| Compound | Functional | Remark | Activation barrier from the adsorbed reactant [eV] |
|---|---|---|---|
| the reaction cyclo[C(C(C)(CH3))CHCHC(CH2)CHCH]* → cyclo[C(C(C)(CH3))CHCHC(CH)CHCH]* + H* on Ru(10-11) | r2SCAN+rVV10//rev-vdW-DF2 | the same calculation in rev-vdW-DF2 missed its lab check | 0.45 |
| Mo(321): SiHOC(CH3)(CHC(CH3)(O))* -> SiOC(CH3)(CHC(CH3)(O))* + H* | RPBE//rev-vdW-DF2 | - | 0.03 |